Computed values

We ran r2SCAN+rVV10 on PbP2Te4 [R-3m] and found that its volume per atom is 28.0 A^3/atom.

When NaBaLaWO6 [F-43m, no. 216] is calculated with vdW-DF2, the volume per atom is 16.7 A^3/atom.

We ran EAM (force field) on the Co-Pd-Ni compound CoPd2Ni [P4/mmm, no. 123] and found that its lowest q = 0 optical phonon frequency ν_opt (minus sign if imaginary) is 138.7 cm^-1.

When the chromium copper selenide CrCu3Se4 [P-43m, no. 215] is calculated with WC, the magnetic moment is 0.13 μB per atom.

We ran r2SCAN meta-GGA on ordered LiCdP0.5Sb0.5 [R3m, no. 160] and found that its volume per atom is 21.8 A^3/atom.

When the scandium zirconium tin carbide ScZrSnC [P-6m2, no. 187] is calculated with DFT-LDA, the N(E) within ~0.2 eV of E_F is 0.335 states/eV per atom.

When the bismuth indium oxide BiInO3 [Pna21, no. 33] is calculated with r2SCAN meta-GGA, the lowest q = 0 optical phonon frequency ν_opt (minus sign if imaginary) is 62.69 cm^-1, the mean electronic dielectric constant ε_∞ is 5.437 and the long-wavelength refractive index n_∞ averaged over polarisation directions is 2.332.

When Ca3BBiO3 [P63/mmc] (on the lattice of Ca3BSbO3) is calculated with r2SCAN meta-GGA, the lowest q = 0 optical phonon frequency ν_opt (minus sign if imaginary) is 58.22 cm^-1, the mean electronic dielectric constant ε_∞ is 5.379, the long-wavelength refractive index n_∞ averaged over polarisation directions is 2.319 and the signed birefringence (n_ε − n_ω) is -0.141.

We ran PET-OMat-S (machine-learned potential) on the Sc-Zr-Ru-Co compound ScZrRuCo [P4mm, no. 99] (under biaxial strain of -2.4% in the (100) plane) and found that its lowest q = 0 optical phonon frequency ν_opt (minus sign if imaginary) is 119.8 cm^-1.

When Cd2HgS2Te [Imm2, no. 44] is calculated with PET-OMAD-S (machine-learned potential), the bulk modulus B_0 is 52 GPa.

When CdZn4Se4Te [Cm] (on the lattice of MgZn4Se4Te) is calculated with DFT (PBEsol) (remark: without LO-TO splitting), the ω_max(Γ) is 225 cm^-1.

We ran DFT-LDA on Al4NP2As [P-4m2] and found that its electron band mass is 0.18 m₀.